Calculated properties

| Compound | Symmetry | Functional | Bulk modulus B0 [GPa] |
|---|---|---|---|
| ZnSnF₆ | R-3, no. 148 | GGA-PBEsol | 23 |
| In2AlP2As | P3m1 | PET-OMAD-S (machine-learned potential) | 65 |
| MoIr3Ni2 | C2/m | MACE-MPA-0 (machine-learned potential) | 294 |
| Fe3InCd2 | P4/mmm | SevenNet-l3i5 (machine-learned potential) | 136 |
| TiTaCr | Imma | HSE06 hybrid DFT | 199 |
| ScIrRuB2 | I-4m2 | HSE06 hybrid DFT | 129 |
| YGa | Cmcm, no. 63 | r2SCAN meta-GGA | 72 |
| In₅GaAs₂Sb₄ | Cm, no. 8 | PET-OMat-S (machine-learned potential) | 41 |
| SrC₄O₄ | I4₁/amd, no. 141 | MACE-MPA-0 (machine-learned potential) | 48 |
| MgZrIn | P4/nmm, no. 129 | PET-MAD-S 1.6 (machine-learned potential) | 54 |
| Cu₂ZnBr₂I₂ | P1, no. 1 | PET-MAD-S 1.6 (machine-learned potential) | 26 |
| Pb₃Ge₃S₂Se₄ | P-3m1, no. 164 | GGA-PBEsol | 61 |